At the transition-state theory on rev-vdW-DF2//r²SCAN+rVV10 level, MoO2Cl2 adsorbed on a full inhibitor layer of bis(dimethylamino)dimethylsilane (bound by SiMe2(NMe2)2 + H* → SiC4H12N* + C2H7N; 2.1 per nm²) on a-SiO2 with a surface OH coverage of 4.1 per nm² (1.45 nm² cell, gas at 10 Pa) (remark: not checked against measurements; one patch of a glass that a learned potential made; the slab has a lower form; with estimated vibrations) shows a log10 of the equilibrium fractional coverage by the intact molecule at 400 °C, ignoring reactions of -8.1.